Relaxed structures from a DFT study of these cases:
- the Mg-C pair (Mg on Mo's site and interstitial C) in Mo (Im-3m); 108-site supercell
- Mg on Mo's site in Mo (Im-3m); 108-site supercell
- interstitial C in Mo (Im-3m); 108-site supercell

They can include metastable forms, forms that only their symmetry keeps from distorting, and reference structures, such as a clean host or a free molecule. Many lattices were held, and may come from another functional. Learned potentials proposed many of the starting structures, and made any amorphous part.

A supercell with Mg in place of Mo (1 Mg and 107 Mo atoms), relaxed in r2SCAN:
108
Lattice="0 -9.4647 -9.4647 9.4647 -9.4647 0 -9.4647 -9.4647 0" pbc="T T T"
Mo -6.31 -18.929 -9.461
Mo 3.155 -18.929 -9.461
Mg -1.577 -23.662 -7.887
Mo 1.551 -23.662 -7.887
Mo -4.737 -20.502 -7.887
Mo -1.577 -20.533 -7.887
Mo 1.582 -20.502 -7.887
Mo 4.733 -20.507 -7.887
Mo -7.883 -17.357 -7.887
Mo -4.732 -17.352 -7.887
Mo -1.577 -17.356 -7.887
Mo 1.577 -17.352 -7.887
Mo 4.728 -17.357 -7.887
Mo 7.887 -17.326 -7.887
Mo -4.736 -14.197 -7.887
Mo -1.577 -14.197 -7.887
Mo 1.581 -14.197 -7.887
Mo 4.759 -14.197 -7.887
Mo -1.577 -11.038 -7.887
Mo 1.577 -11.043 -7.887
Mo 0.028 -22.056 -6.281
Mo -6.31 -18.929 -6.314
Mo -3.154 -18.924 -6.311
Mo -0.001 -18.924 -6.311
Mo 3.155 -18.929 -6.314
Mo -6.304 -15.774 -6.311
Mo -3.154 -15.774 -6.311
Mo -0.001 -15.774 -6.311
Mo 3.149 -15.774 -6.311
Mo 6.281 -15.803 -6.281
Mo -6.304 -12.62 -6.311
Mo -3.154 -12.62 -6.311
Mo -0.001 -12.62 -6.311
Mo 3.149 -12.62 -6.311
Mo 6.281 -12.591 -6.281
Mo -3.154 -9.47 -6.311
Mo -0.001 -9.47 -6.311
Mo 0.028 -6.338 -6.281
Mo 7.887 -14.197 -4.759
Mo -1.577 -20.502 -4.728
Mo 1.573 -20.512 -4.737
Mo -4.737 -17.356 -4.728
Mo -1.577 -17.352 -4.733
Mo 1.582 -17.356 -4.728
Mo 4.737 -17.347 -4.737
Mo -7.883 -14.197 -4.728
Mo -4.732 -14.197 -4.733
Mo -1.577 -14.197 -4.728
Mo 1.577 -14.197 -4.733
Mo 4.728 -14.197 -4.728
Mo -4.737 -11.038 -4.728
Mo -1.577 -11.043 -4.733
Mo 1.582 -11.038 -4.728
Mo 4.737 -11.047 -4.737
Mo -1.577 -7.892 -4.728
Mo 1.573 -7.882 -4.737
Mo -3.151 -18.929 -3.155
Mo -0.004 -18.929 -3.155
Mo -6.31 -15.77 -3.155
Mo -3.154 -15.774 -3.16
Mo -0.001 -15.774 -3.16
Mo 3.155 -15.77 -3.155
Mo -6.31 -12.624 -3.155
Mo -3.154 -12.62 -3.16
Mo -0.001 -12.62 -3.16
Mo 3.155 -12.624 -3.155
Mo -6.31 -9.465 -3.155
Mo -3.151 -9.465 -3.155
Mo -0.004 -9.465 -3.155
Mo 3.155 -9.465 -3.155
Mo 6.311 -12.62 -3.149
Mo -3.154 -6.309 -3.149
Mo -0.001 -6.309 -3.149
Mo -0.001 -3.156 -3.149
Mo -1.577 -17.357 -1.582
Mo 1.573 -17.347 -1.573
Mo -4.737 -14.197 -1.582
Mo -1.577 -14.197 -1.551
Mo 1.582 -14.197 -1.582
Mo 4.733 -14.197 -1.577
Mo -7.883 -11.038 -1.582
Mo -4.728 -11.047 -1.573
Mo -1.577 -11.037 -1.582
Mo 1.573 -11.047 -1.573
Mo 4.728 -11.038 -1.582
Mo 7.887 -11.043 -1.577
Mo -4.737 -7.892 -1.582
Mo -1.577 -7.887 -1.577
Mo 1.582 -7.892 -1.582
Mo 4.737 -7.882 -1.573
Mo -1.577 -4.732 -1.581
Mo 1.577 -4.732 -1.577
Mo 0.028 -15.803 -0.028
Mo -3.183 -12.591 -0.028
Mo 0.028 -12.591 -0.028
Mo 3.16 -12.62 0.001
Mo -3.154 -9.459 0.001
Mo -0.001 -9.459 0.001
Mo 6.311 -9.47 0.001
Mo -6.304 -6.309 0.001
Mo -3.154 -6.309 0.001
Mo -0.001 -6.309 0.001
Mo 3.149 -6.309 0.001
Mo 6.281 -6.338 -0.028
Mo -3.154 -3.156 0.001
Mo -0.001 -3.156 0.001
Mo 3.149 -3.156 0.001
Mo -0.001 -0.006 0.001

A supercell with Mg in place of Mo and interstitial C (1 C, 1 Mg and 107 Mo atoms), relaxed in r2SCAN:
109
Lattice="0 -9.4647 -9.4647 9.4647 -9.4647 0 -9.4647 -9.4647 0" pbc="T T T"
Mo -3.106 -25.223 -9.416
Mo -0.049 -25.223 -9.416
Mo 1.565 -23.628 -7.887
Mg -1.577 -23.279 -7.887
Mo -4.744 -20.482 -7.887
Mo -1.577 -20.464 -7.887
Mo 1.589 -20.482 -7.887
Mo 4.727 -20.528 -7.887
Mo 7.887 -17.726 -7.887
Mo -7.892 -17.372 -7.887
Mo 4.737 -17.372 -7.887
Mo -4.741 -17.344 -7.887
Mo -1.577 -17.346 -7.887
Mo 1.586 -17.344 -7.887
C 7.887 -15.781 -7.887
Mo -4.743 -14.206 -7.887
Mo -1.577 -14.229 -7.887
Mo 1.589 -14.206 -7.887
Mo 4.744 -14.163 -7.887
Mo -1.577 -11.147 -7.887
Mo 1.582 -11.064 -7.887
Mo -0.049 -25.223 -6.359
Mo 6.359 -15.759 -6.359
Mo 0.056 -22.006 -6.254
Mo -6.306 -18.924 -6.311
Mo -3.156 -18.898 -6.308
Mo 0.002 -18.898 -6.308
Mo 3.151 -18.924 -6.311
Mo -6.331 -15.771 -6.311
Mo -3.162 -15.771 -6.302
Mo 0.007 -15.771 -6.302
Mo 3.176 -15.771 -6.311
Mo -6.3 -12.619 -6.308
Mo -3.156 -12.643 -6.308
Mo 0.001 -12.643 -6.308
Mo 3.145 -12.619 -6.308
Mo 6.254 -12.542 -6.254
Mo -3.187 -9.516 -6.278
Mo 0.032 -9.516 -6.278
Mo -1.577 -20.482 -4.721
Mo 1.579 -20.498 -4.731
Mo -4.74 -17.351 -4.725
Mo 1.585 -17.351 -4.725
Mo -1.577 -17.344 -4.724
Mo 4.738 -17.342 -4.738
Mo -7.886 -14.192 -4.731
Mo -4.736 -14.204 -4.728
Mo -1.577 -14.206 -4.721
Mo 1.582 -14.204 -4.728
Mo 4.731 -14.192 -4.731
Mo 7.887 -14.163 -4.744
Mo -1.577 -11.064 -4.727
Mo -4.744 -11.046 -4.72
Mo 1.589 -11.046 -4.72
Mo 4.731 -11.033 -4.731
Mo -1.577 -7.907 -4.737
Mo 1.571 -7.878 -4.738
Mo -3.154 -18.924 -3.159
Mo -0.001 -18.924 -3.159
Mo 3.155 -18.917 -3.155
Mo -6.31 -15.764 -3.155
Mo 3.155 -15.764 -3.155
Mo 6.311 -15.771 -3.176
Mo -6.31 -12.617 -3.155
Mo -3.157 -12.619 -3.164
Mo 0.002 -12.619 -3.164
Mo 3.155 -12.617 -3.155
Mo -3.154 -9.459 -3.151
Mo -0.001 -9.459 -3.151
Mo 3.155 -9.452 -3.155
Mo -0.001 -6.306 -3.176
Mo -3.154 -15.771 -3.134
Mo -0.001 -15.771 -3.134
Mo 6.308 -12.619 -3.145
Mo 0.002 -3.154 -3.145
Mo -1.577 -17.372 -1.573
Mo 1.571 -17.342 -1.571
Mo -4.734 -14.192 -1.579
Mo -1.577 -14.163 -1.565
Mo 1.579 -14.192 -1.579
Mo 4.728 -14.204 -1.582
Mo 7.887 -11.064 -1.582
Mo -7.875 -11.046 -1.589
Mo -4.734 -11.033 -1.579
Mo -1.577 -11.017 -1.589
Mo 1.579 -11.033 -1.579
Mo 4.72 -11.046 -1.589
Mo -4.74 -7.886 -1.585
Mo -1.577 -7.879 -1.586
Mo 1.585 -7.886 -1.585
Mo 4.738 -7.878 -1.571
Mo -1.577 -4.742 -1.589
Mo 1.582 -4.739 -1.582
Mo -3.211 -12.542 -0.056
Mo 0.056 -12.542 -0.056
Mo 3.134 -15.771 0.001
Mo 3.164 -12.619 -0.002
Mo -9.433 -9.516 -0.032
Mo -6.306 -9.459 0.001
Mo 3.151 -9.459 0.001
Mo 6.278 -9.516 -0.032
Mo -3.156 -9.433 -0.002
Mo 0.002 -9.433 -0.002
Mo -3.162 -6.307 -0.007
Mo 0.007 -6.307 -0.007
Mo 3.176 -6.306 0.001
Mo -3.156 -3.178 -0.001
Mo 0.001 -3.178 -0.001
Mo 3.145 -3.154 -0.002

A supercell with Mg in place of Mo and interstitial C (1 C, 1 Mg and 107 Mo atoms), relaxed in r2SCAN:
109
Lattice="0 -9.4647 -9.4647 9.4647 -9.4647 0 -9.4647 -9.4647 0" pbc="T T T"
Mo 3.155 -22.083 -9.457
Mo -6.314 -18.933 -9.455
Mo -3.156 -18.93 -9.455
Mo 0.001 -18.929 -9.457
Mo -6.31 -15.776 -9.455
Mo 0.01 -15.774 -9.454
Mo -3.155 -12.61 -9.454
Mo 0.003 -12.617 -9.458
Mo -3.153 -15.772 -9.437
Mg -1.604 -23.688 -7.887
Mo 1.539 -23.666 -7.887
Mo -4.734 -20.523 -7.887
Mo -1.581 -20.545 -7.887
Mo 1.58 -20.504 -7.887
Mo 4.733 -20.487 -7.887
Mo -7.903 -17.354 -7.887
Mo -4.739 -17.359 -7.887
Mo -1.57 -17.363 -7.887
Mo 1.597 -17.351 -7.887
Mo 4.746 -17.338 -7.887
Mo 7.859 -17.298 -7.887
C 6.274 -15.81 -7.887
Mo -4.743 -14.19 -7.887
Mo -1.572 -14.191 -7.887
Mo 1.6 -14.196 -7.887
Mo 4.786 -14.225 -7.887
Mo -1.577 -11.019 -7.887
Mo 1.578 -11.041 -7.887
Mo 0.02 -22.064 -6.283
Mo 3.155 -22.083 -6.317
Mo -3.156 -18.93 -6.319
Mo 0.001 -18.929 -6.317
Mo 3.148 -18.936 -6.309
Mo -6.31 -15.776 -6.319
Mo -3.153 -15.772 -6.338
Mo 0.01 -15.774 -6.32
Mo 3.153 -15.774 -6.284
Mo -3.155 -12.61 -6.32
Mo 0.003 -12.617 -6.317
Mo 3.145 -12.619 -6.309
Mo 6.278 -12.591 -6.256
Mo -3.154 -9.467 -6.284
Mo 0.001 -9.474 -6.309
Mo 3.151 -9.469 -6.319
Mo 0.029 -6.342 -6.256
Mo 6.294 -15.79 -5.951
Mo -4.74 -17.36 -4.754
Mo -1.574 -17.355 -4.758
Mo -4.736 -14.194 -4.758
Mo -1.573 -14.193 -4.758
Mo -1.574 -20.499 -4.728
Mo 1.571 -20.513 -4.738
Mo 1.577 -17.36 -4.731
Mo 4.705 -17.38 -4.683
Mo -7.88 -14.193 -4.728
Mo 1.576 -14.194 -4.736
Mo 4.704 -14.168 -4.675
Mo 7.915 -14.169 -4.692
Mo -4.74 -11.043 -4.731
Mo -1.574 -11.043 -4.736
Mo 1.583 -11.036 -4.73
Mo 4.737 -11.042 -4.738
Mo -1.549 -7.916 -4.675
Mo 1.577 -7.883 -4.738
Mo -3.156 -15.776 -3.262
Mo -3.15 -18.936 -3.177
Mo 0.003 -18.938 -3.167
Mo -6.317 -15.77 -3.177
Mo 0.005 -15.775 -3.185
Mo -6.319 -12.616 -3.167
Mo -3.156 -12.614 -3.185
Mo 0.002 -12.618 -3.172
Mo 3.148 -9.472 -3.164
Mo 3.148 -15.77 -3.133
Mo 3.146 -12.616 -3.143
Mo 6.309 -12.614 -3.125
Mo -6.317 -9.472 -3.146
Mo -3.15 -9.472 -3.133
Mo 0.003 -9.474 -3.143
Mo 0.005 -6.31 -3.125
Mo 0.002 -3.153 -3.138
Mo -3.156 -6.311 -3.047
Mo -1.549 -17.381 -1.635
Mo 1.577 -17.347 -1.572
Mo -4.761 -14.168 -1.635
Mo -1.549 -14.169 -1.618
Mo 1.585 -14.193 -1.582
Mo 4.729 -14.194 -1.552
Mo -7.881 -11.036 -1.58
Mo -4.728 -11.042 -1.572
Mo -1.574 -11.035 -1.582
Mo 1.571 -11.048 -1.571
Mo 4.724 -11.043 -1.579
Mo 7.89 -11.043 -1.574
Mo -4.74 -7.895 -1.555
Mo -1.574 -7.891 -1.552
Mo 1.577 -7.895 -1.579
Mo 4.705 -7.915 -1.626
Mo -1.573 -4.728 -1.552
Mo 1.576 -4.729 -1.574
Mo -3.171 -15.79 -0.358
Mo 0.029 -15.807 -0.054
Mo -3.187 -12.591 -0.054
Mo 0.02 -12.599 -0.027
Mo 3.148 -9.472 -0.001
Mo 6.31 -9.467 -0.026
Mo 3.153 -6.309 -0.026
Mo 3.145 -3.154 -0.001
Mo 0.001 -0.01 -0.001

A supercell with Mg in place of Mo and interstitial C (1 C, 1 Mg and 107 Mo atoms), relaxed in r2SCAN:
109
Lattice="0 -9.4647 -9.4647 9.4647 -9.4647 0 -9.4647 -9.4647 0" pbc="T T T"
Mo 3.161 -22.086 -9.462
Mo -6.305 -18.932 -9.459
Mo 3.151 -18.932 -9.459
Mo -6.304 -15.772 -9.46
Mo 3.149 -15.772 -9.46
Mo -3.157 -12.625 -9.461
Mo 0.002 -12.625 -9.461
Mo 3.149 -12.621 -9.462
Mo -3.158 -18.93 -9.437
Mo 0.003 -18.93 -9.437
Mo -3.159 -15.771 -9.437
Mo 0.004 -15.771 -9.437
Mo 7.887 -17.335 -8.275
Mg -1.577 -23.676 -7.897
Mo 1.549 -23.66 -7.887
Mo -4.741 -20.507 -7.882
Mo -1.577 -20.545 -7.878
Mo 1.586 -20.507 -7.882
Mo 4.734 -20.507 -7.888
Mo -7.885 -17.355 -7.916
Mo -4.742 -17.352 -7.879
Mo -1.577 -17.356 -7.86
Mo 1.587 -17.352 -7.879
Mo 4.731 -17.355 -7.916
Mo -4.743 -14.193 -7.88
Mo -1.577 -14.186 -7.878
Mo 1.588 -14.193 -7.88
Mo 4.761 -14.195 -7.887
Mo -1.577 -11.042 -7.913
Mo 1.575 -11.042 -7.888
Mo 0.026 -22.076 -6.279
Mo -3.162 -18.932 -6.311
Mo 0.007 -18.932 -6.311
Mo 3.174 -18.926 -6.314
C 7.887 -17.336 -6.327
Mo -6.326 -15.774 -6.31
Mo -3.162 -15.767 -6.312
Mo 0.007 -15.767 -6.312
Mo 3.171 -15.774 -6.31
Mo 6.31 -15.842 -6.266
Mo -6.303 -12.619 -6.31
Mo -3.152 -12.6 -6.311
Mo -0.003 -12.6 -6.311
Mo 3.148 -12.619 -6.31
Mo 6.284 -12.612 -6.279
Mo 3.136 -9.461 -6.314
Mo -3.119 -9.434 -6.31
Mo -0.036 -9.434 -6.31
Mo 0 -6.378 -6.266
Mo -1.577 -17.351 -4.765
Mo -1.577 -20.51 -4.737
Mo 1.577 -20.513 -4.744
Mo -4.746 -17.355 -4.74
Mo 1.591 -17.355 -4.74
Mo 4.739 -17.343 -4.713
Mo -7.885 -14.193 -4.725
Mo -4.738 -14.191 -4.74
Mo -1.577 -14.188 -4.737
Mo 1.583 -14.191 -4.74
Mo 4.73 -14.193 -4.725
Mo 7.887 -14.19 -4.725
Mo -4.736 -11.035 -4.729
Mo -1.577 -11.039 -4.71
Mo 1.581 -11.035 -4.729
Mo 4.732 -11.049 -4.744
Mo 1.571 -7.879 -4.713
Mo -1.577 -7.883 -4.372
Mo -3.155 -18.935 -3.183
Mo 0 -18.935 -3.183
Mo -6.307 -15.767 -3.157
Mo -3.157 -15.77 -3.189
Mo 0.003 -15.77 -3.189
Mo 3.152 -15.767 -3.157
Mo -6.309 -12.623 -3.154
Mo -3.158 -12.624 -3.165
Mo 0.003 -12.624 -3.165
Mo 3.154 -12.623 -3.154
Mo -6.312 -9.468 -3.157
Mo 3.157 -9.468 -3.157
Mo 6.307 -12.618 -3.148
Mo -3.179 -9.495 -3.098
Mo 0.024 -9.495 -3.098
Mo -3.182 -6.281 -3.092
Mo 0.027 -6.281 -3.092
Mo 0.003 -3.153 -3.148
Mo -1.577 -17.355 -1.7
Mo 1.581 -17.349 -1.6
Mo -4.743 -14.191 -1.593
Mo -1.577 -14.189 -1.575
Mo 1.588 -14.191 -1.593
Mo 4.724 -14.189 -1.565
Mo -4.734 -11.054 -1.564
Mo 1.579 -11.054 -1.564
Mo -7.874 -11.045 -1.593
Mo -1.577 -11.047 -1.559
Mo 4.719 -11.045 -1.593
Mo 7.887 -11.05 -1.6
Mo -4.742 -7.893 -1.559
Mo 1.587 -7.893 -1.559
Mo 4.729 -7.884 -1.6
Mo -1.577 -4.726 -1.556
Mo 1.586 -4.724 -1.565
Mo -1.577 -7.888 -1.468
Mo -3.207 -15.772 -0.085
Mo 0.052 -15.772 -0.085
Mo -9.437 -9.5 -0.057
Mo 6.282 -9.5 -0.057
Mo -3.185 -12.597 -0.026
Mo 0.03 -12.597 -0.026
